Calculated properties

## Li2 O6 Pb1 Te1 (R3, no. 146)
r2SCAN results
nearest neighbours (Te–O): 1.92 Å
nearest neighbours (Li–O): 1.96 Å
nearest neighbours (Pb–O): 2.13 Å

## KBS2O8 (P4/ncc)
r2SCAN results
quadrupole coupling size (B): 0.148 MHz
highest NQR line (B): 0.074 MHz
field gradient Vzz (S): -6.98 ×10²¹ V/m²
field gradient's asymmetry (S): 0.79
quadrupole coupling size (S): 11.7 MHz
highest NQR line (S): 6.44 MHz